gas-phase protolysis MoCp(CO)2(NO) + CH3OH → Mo(CH3O)(CO)2(NO) + CpH
functional: ωB97M-V//ωB97X-D3(BJ)
Eckart tunneling correction factor for the highest transition state at 100 °C: 1
Eckart tunneling correction factor for the highest transition state at 200 °C: 1
Eckart tunneling correction factor for the highest transition state at 300 °C: 1
Eckart tunneling correction factor for the highest transition state at 400 °C: 1

polar orthorhombic (Pca21) ZrO2 with La on 3.12% of the cation sites, Gd on 3.12% of the cation sites and compensating vacancies on 1.56% of the O sites, stress-free, one quasi-random Zr30LaGdO63 cell
functional: GGA-PBEsol
average low-frequency dielectric constant at constant strain: 26.9
low-frequency dielectric constant along [100], the long axis, at constant strain: 23.2
clamped static relative permittivity along b: 28.5
static dielectric constant along the polar c axis at fixed strain: 29.1

Mo(CO)3 + H⁺ + 2e⁻ channel in the electron ionization of gas-phase MoH(CO)3
functional: r2SCAN-D4//ωB97X-D3(BJ)
remark: not checked against measurements
0 K thermochemical limit for the reaction: 15.32 eV

SiI3* → SiI2* + I* on Cu(111)
functional: harmonic transition-state theory on r2SCAN+rVV10//rev-vdW-DF2
remark: the same calculation in rev-vdW-DF2 missed its lab check on barriers; the path may rise further; only an estimate, as no saddle converged; further bonds break past the saddle
log10 kf(200 °C) in s⁻¹: 12.1
log10 kf(300 °C) in s⁻¹: 12.1
log10 kf(400 °C) in s⁻¹: 12.1
300 °C reverse rate constant per site at unit coverages, log10(k/s⁻¹): 7.5

an isolated pair of neutral Be and Lu atoms, lowest electronic state found, relative to the separate atoms
functional: scalar-relativistic r2SCAN
remark: not checked against measurements
interatomic potential at 1 Å: 38.42 eV
interatomic potential at 1.1 Å: 24.81 eV
interatomic potential at 1.2 Å: 16.43 eV
interatomic potential at 1.3 Å: 11.23 eV
interatomic potential at 1.4 Å: 7.904 eV
interatomic potential at 1.5 Å: 5.690 eV

gas-phase dissociative ionization e⁻ + SnMe2(SiH3) → SnMe2⁺ + SiH3 + 2 e⁻
functional: B2GP-PLYP-D3(BJ)//ωB97X-D3(BJ)
remark: not checked against measurements
0 K thermochemical limit for the reaction: 9.28 eV

pristine (010) facet of Pnma NiSi (smallest lattice constant b), surface Ni atom (bonded to H and 4 Si, and to Si of the adsorbate; 0.3 Å above the adsorbate-free surface's top heavy atom) beside intact adsorbed SiH(NMe2)3, areal coverage of 0.89 per square nanometer
functional: r2SCAN ΔSCF on r2SCAN+rVV10 geometries
remark: its lab check passed, but had no case like this; the thin slab distorts; the surface is metastable, as it has a lower form; its calibration, in a metal, may not carry over; at best metastable, as a reacted form is lower
Ni 2p3/2 binding energy (referenced to the Fermi level, calibrated to one measured line): 853.81 eV

bare TiN(100) slab, reaction Hf(OiPr)4 → C12H27HfO4* + H* (by C-H scission, with the H going to the surface's N; Hf(OiPr)4 = tetraisopropoxohafnium), at a gas pressure of 10 Pa, in a 1.78 nm² simulation cell
functional: transition-state theory on optB88-vdW//r2SCAN+rVV10
remark: r2SCAN+rVV10 missed its lab check on sticking probabilities
log10 of the rate constant from the adsorbed state in s⁻¹ at 250 °C: 0.5